First-principles data

We ran r2SCAN+rVV10 on orthorhombic Mn2FeTe3 (Pmmn) and found that its site magnetic moment (max.) is 4.10 Bohr magnetons, its J_s is 0.00 T and its energy of the lowest non-ferromagnetic order relative to the ferromagnetic state is -277 meV per magnetic atom. We ran r²SCAN on Na2CuCl4 (C2/m) and found that its site magnetic moment (max.) is 0.59 Bohr magnetons, its J_s is 0.00 T and its energy of the lowest non-ferromagnetic order relative to the ferromagnetic state is -1 meV per magnetic atom.